With DFT (PBE), we obtain for HfO₄Zr (P-4m2, tetragonal) (under an applied pressure of 3 GPa) a volumetric change of -1.706 %.
Calculations on AsGa₃P₂ (P3m1, trigonal) (under an applied pressure of 8 GPa) with DFT (PBEsol) yield a volumetric change of -8.004 %.
Calculations on AlO₆Sm₂Ti (P4/mmm, tetragonal) (under an applied pressure of 3 GPa) with DFT (PBE) yield a volumetric change of -1.593 %.
With PBE+D3(BJ), we obtain for MoSSeTe₂V (P3m1, trigonal) (under an applied pressure of 1 GPa) a volumetric change of -1.913 %.
With DFT (r2SCAN), we obtain for Fe₇Ru (P-6m2, hexagonal) (under an applied pressure of 16 GPa) a volumetric change of -4.397 %.
With rev-vdW-DF2, we obtain for PdMoTe4 (P-3m1) (at 2 GPa) a volumetric change of -3.603 %.
With DFT (r2SCAN), we obtain for eta-Cu2In (P63/mmc) (at 7.5 GPa) a volumetric change of -5.475 %.
With DFT (PBE), we obtain for silica (P6₃22, hexagonal) (under an applied pressure of 6 GPa) a volumetric change of -12.57 %.
With PBE+D3(BJ), we obtain for I₂P₂SbTa (P-6m2, hexagonal) (under an applied pressure of 2 GPa) a volumetric change of -4.725 %.
With DFT (r2SCAN), we obtain for BaSrNb2O6 (P4/mmm) (at 5 GPa) a volumetric change of -2.501 %.
Calculations on GePtTa (P4/nmm, tetragonal) (under an applied pressure of 4 GPa) with DFT (r2SCAN) yield a volumetric change of -2.402 %.
Calculations on Ti3Mo3Al2C4 (P-3m1) (at 8 GPa) with DFT (r2SCAN) yield a volumetric change of -3.679 %.
Calculations on AsAuClTl (P3m1, trigonal) (under an applied pressure of 4 GPa) with rev-vdW-DF2 yield a volumetric change of -13.89 %.
With DFT (LDA), we obtain for MgS₅Zn₄ (R3m, rhombohedral) (under an applied pressure of 16 GPa) a volumetric change of -13.49 %.
With DFT (PBE), we obtain for Al₂O₆PbTi (P4/mmm, tetragonal) (under an applied pressure of 5 GPa) a volumetric change of -2.545 %.
With DFT (PBEsol), we obtain for OP₂V₄ (P-6m2, hexagonal) (under an applied pressure of 10 GPa) a volumetric change of -4.667 %.
With DFT (PBE), we obtain for AlGa₃P₄ (R3m, rhombohedral) (under an applied pressure of 6 GPa) a volumetric change of -6.411 %.
Calculations on hexagonal potassium antimonide (under an applied pressure of 4.5 GPa) with DFT (r2SCAN) yield a volumetric change of -19.43 %.
With DFT (LDA), we obtain for Al₃N₈Ta₃ (P-6, hexagonal) (under an applied pressure of 5 GPa) a volumetric change of -2.969 %.
Calculations on Mo2RhNiAl4 (R-3m) (at 12 GPa) with DFT (PBE) yield a volumetric change of -6.158 %.
With DFT (r2SCAN), we obtain for AlInN₂ (P-6m2, hexagonal) (under an applied pressure of 8 GPa) a volumetric change of -4.086 %.
Calculations on GeSb2S2Te2 (R3m) (at 2 GPa) with rev-vdW-DF2 yield a volumetric change of -4.377 %.
With DFT (PBEsol), we obtain for CZTSe (I-42m, tetragonal) (under an applied pressure of 4 GPa) a volumetric change of -5.198 %.
Calculations on AuCs₃Te (P6₃/mmc, hexagonal) (under an applied pressure of 1 GPa) with DFT (PBEsol) yield a volumetric change of -12.18 %.
Calculations on C₃NbTa₂ (P-3m1, trigonal) (under an applied pressure of 1.5 GPa) with DFT (PBE) yield a volumetric change of -0.469 %.
With DFT (r2SCAN), we obtain for CaO₆SrTi₂ (P4/mmm, tetragonal) (under an applied pressure of 3 GPa) a volumetric change of -1.507 %.
With r²SCAN+D3(BJ), we obtain for B6N5P (P-6m2) (at 2 GPa) a volumetric change of -4.934 %.
With DFT (PBEsol), we obtain for CsI₆RbSr₂ (P4/mmm, tetragonal) (under an applied pressure of 4 GPa) a volumetric change of -16.28 %.
With rVV10, we obtain for AlGe₂SbTe₅ (P3m1, trigonal) (under an applied pressure of 3 GPa) a volumetric change of -6.142 %.
With DFT (PBE), we obtain for LaTaTe (P4/nmm, tetragonal) (under an applied pressure of 2 GPa) a volumetric change of -3.769 %.
Calculations on K5Cl4I (R-3m) (at 1 GPa) with DFT (PBEsol) yield a volumetric change of -5.053 %.
With DFT (PBEsol), we obtain for BiLa₂MgO₆ (R-3, rhombohedral) (under an applied pressure of 8 GPa) a volumetric change of -6.242 %.